Computed values

| Crystal | Symmetry | System | Method | Remark | Result |
|---|---|---|---|---|---|
| NaCl-type GaN with 4.17% Ca and 4.17% Zr substitution on the cation sublattice | - | cell and ions relaxed to zero stress, single Ga₄₄Ca₂Zr₂N₄₈ SQS cell | DFT (LDA) | the same calculation in HSE06 missed its lab check | calculated VBM–CBM gap (counting any defect levels) 0.67 eV |
| gaseous VF5 | - | name: vanadium pentafluoride | ωB97M-V//ωB97X-D3(BJ) | not checked against measurements | adiabatic ionisation potential (AIP) 12.97 eV; electron affinity (vertical) 3.88 eV; adiabatic electron affinity EA_ad 4.49 eV; VDE (anion) 5.04 eV |
| low-density a-InGaZnO₄ (ρ = 5.53 g/cm³) | - | Ga atom (bonded to 4 O; to 6 O without the defect; 2.09 Å from the defect) at an O vacancy (charge +2; the missing O was bonded to 2 Ga and 1 Zn; nearest metals Ga at 1.8 Å, Zn at 2.0 Å, Ga at 2.1 Å, Ga at 3.3 Å and Ga at 3.7 Å) | DFT (r2SCAN) | such values missed their lab check; a learned potential made the glass | gallium-71 quadrupolar coupling C_Q 19.8 MHz; electric field gradient asymmetry parameter 0.80 |
| α-quartz GeO₂ | P3₁21, #152 | V_Ge-Hᵢ pair, charge -1, atom: O with 1 Ge at 1.68 Å, 1.6 Å from the defect | PBEsol ΔSCF on r2SCAN geometries | such values missed their lab check | O 1s core-level binding energy shift from the defect-free crystal -3.10 eV |